Computed values

Formula & Space group & System & Functional & Calculated band gap [eV] \\
\hline
tetragonal PdNiSn4 & P4/mmm & (101) facet, slab thickness = 3.7 Å & HSE06 & 0.00 \\